{"formula": "monoclinic HfO2", "sg": "P21/c", "case": "In on Hf's site next to Sc on Hf's site, charge -1, spin 1/2, about C1 symmetry, nucleus: In with 7 O at 2.10 to 2.40 Å, part of the defect, 2.4 Å from the atom with the most spin", "xc": "hybrid DFT (HSE06)", "remark": "a lower, rearranged state exists; the isotropic part lacks core polarization", "isotropic ¹¹⁵In hyperfine coupling a [MHz]": -146, "axial ¹¹⁵In hyperfine coupling b (A∥ = a + 2b) [MHz]": 4.17}
{"formula": "zinc-blende InP", "sg": "F-43m", "case": "Ga on P's site, charge 0, spin 1, about C3v symmetry, nucleus: In with 1 Ga at 2.54 Å and 3 P at 2.57 Å, 2.54 Å from the atom with the most spin", "xc": "hybrid DFT (HSE06)", "remark": "the ground state is unsure; the isotropic part lacks core polarization", "isotropic ¹¹⁵In hyperfine coupling a [MHz]": -125, "axial ¹¹⁵In hyperfine coupling b (A∥ = a + 2b) [MHz]": -1.74}
{"formula": "bixbyite In2O3", "sg": "Ia-3", "case": "N on O's site next to N on O's site, charge +2, spin 1, about C2 symmetry, nucleus: In with 5 O at 2.13 to 2.17 Å and 1 N at 2.43 Å, 2.43 Å from the atom with the most spin, mean of 2 alike", "xc": "r2SCAN on HSE06 geometries", "remark": "the isotropic part lacks core polarization", "isotropic ¹¹⁵In hyperfine coupling a [MHz]": 132, "axial ¹¹⁵In hyperfine coupling b (A∥ = a + 2b) [MHz]": 9.42}
{"formula": "wurtzite GaN", "case": "In_Ga–Mn_Ga pair, charge +2, spin 1, about C1 symmetry, nucleus: In with 4 N at 2.08 to 2.18 Å, part of the defect, 3.25 Å from the atom with the most spin", "xc": "DD-PBE0 on HSE06 geometries", "remark": "the isotropic part lacks core polarization", "isotropic ¹¹⁵In hyperfine coupling a [MHz]": 42.1, "axial ¹¹⁵In hyperfine coupling b (A∥ = a + 2b) [MHz]": 3.41}